Computed values

AlIn3Sc2N6 in Pmm2, under 4 GPa | DFT-PBEsol | volume per atom 11.3 Å^3/atom